Task: estimate the DD-PBE0 on HSE06 geometries result for the nitrogen–strontium complex (N_O–Sr_Hf) in hafnium oxide (HfO₂) in Pca2₁ (charge 0, spin 1/2, on the O site with 3 Hf at a mean 2.10 Å, about C1 symmetry, nucleus: Sr with 7 O at 2.34 to 2.92 Å and 1 N at 2.71 Å, part of the defect, 2.71 Å from the atom with the most spin) (remark: the electron may be partly the host's own; the isotropic part lacks core polarization).
Answer: ⁸⁷Sr Fermi contact constant a 0.41 MHz and dipolar hyperfine coupling constant T of ⁸⁷Sr (A∥ = a_iso + 2T) -0.34 MHz